1. AgCu₄Dy(111) surface (F-43m), Ag termination above Cu and, on the other side, 3 Cu termination above Dy: r2SCAN meta-GGA surface energy γ̄ (mean of top and bottom surfaces) 1.52 J/m^2, average tensile surface stress (τ11 + τ22)/2 0.7 N/m
2. hexagonal La2O3 (P-3m1), N on O's site next to Sr on La's site: HSE06 hybrid DFT binding energy of the complex (positive means attraction) for (N_O–Sr_La)′ formed from N_O× + Sr_La′ -0.01 eV, binding energy of the complex (positive means attraction) for (N_O–Sr_La)′′ formed from N_O′ + Sr_La′ -0.23 eV
3. AsBaFZn (P4/nmm), substitutional Pm impurity at the Ba site (Pm_Ba): HSE06 hybrid DFT (remark: 4f levels left out) (0/1+) donor level above the valence band 0.99 eV, (0/1+) donor level below the conduction band 0.01 eV
4. FeGe₂LaRh(103) surface (I-4m2), Fe termination above Ge: r2SCAN meta-GGA vacuum work function 3.84 eV
5. Hf(Si₁₋ₓGeₓ)₂ (x = 0.75) (Cmcm), chemically disordered alloy: r2SCAN meta-GGA heat of formation -0.49 eV per atom
6. Na5Hf2F13 (C2/m), Hf on Na's site, site 2a at 0 0 0: r2SCAN with HSE06 band edges (1-/0) acceptor level above the valence band 7.96 eV, (1-/0) acceptor level below the conduction band 1.06 eV, (2-/1-) double acceptor level above the valence band 8.98 eV, (2-/1-) double acceptor level below the conduction band 0.04 eV
7. AgAlCd₂S₄ (I-42m), substitutional In impurity at the Cd site (In_Cd), under the most favorable growth conditions for the defect: r2SCAN with HSE06 band edges (remark: further charges may be stable) midgap formation energy -0.01 eV
8. ordered InTe₀.₅Se₀.₅(0001) surface (P-6m2), Te termination above In, from the bulk band edges: HSE06 hybrid DFT valence band maximum below the vacuum level 5.28 eV
9. aragonite CaCO3 (Pnma), self-trapped hole: r2SCAN meta-GGA energy gain upon self-trapping 0.82 eV, level position above the VBM 2.12 eV, strain energy of the distorted lattice 1.30 eV, activation energy for hopping 0.17 eV
10. BPt₄(0001) surface (R-3m), 2 Pt termination above B: r2SCAN meta-GGA E_surf 1.36 J/m^2
11. dysprosium orthoferrite(001) surface (Pnma), O termination above 2 O and Dy: r2SCAN+U (remark: 4f levels left out) calculated Eg(surface) 2.51 eV
12. InO₆Sr₂Ta(11-1) surface (C2/m), Sr₂O₂ termination above O, from the bulk band edges: HSE06 hybrid DFT electron affinity -0.48 eV
13. CuGd₂RbS₄(001) surface (Cmcm), S termination above Gd, from the bulk band edges: HSE06 hybrid DFT valence band maximum below the vacuum level 5.64 eV
14. α-cadmium diphosphide, substitutional Se impurity at the P site (Se_P), site 4a: 0.01 0.73 0.15: r2SCAN with HSE06 band edges (remark: further charges may be stable) zero-phonon line for hole capture in charge state -1 1.44 eV, structural relaxation energy after a defect of charge -1 captures a hole 0.39 eV, average phonon energy ⟨ħω⟩ for hole trapping at a defect of charge -1 19 meV, lower-bound estimate of the Huang–Rhys parameter S for hole trapping in charge state -1 20.9, classical nonradiative hole-trapping barrier (defect charge -1 before capture) 0.70 eV, PL peak position for radiative hole capture by the -1 charge state 1.05 eV
15. Cu₂S₂Se₂SiZn (C2), missing Se atom (v_Se): HSE06 hybrid DFT (0/2+) transition level above the valence band 0.31 eV, (0/2+) transition level below the conduction band 1.75 eV, (1-/0) acceptor level above the valence band 1.17 eV, (1-/0) acceptor level below the conduction band 0.89 eV, (2-/1-) double acceptor level above the valence band 1.72 eV, (2-/1-) double acceptor level below the conduction band 0.34 eV
16. padmaite (BiPdSe), (100) surface, BiSe termination above Pd: r2SCAN meta-GGA E_surf 0.51 J/m^2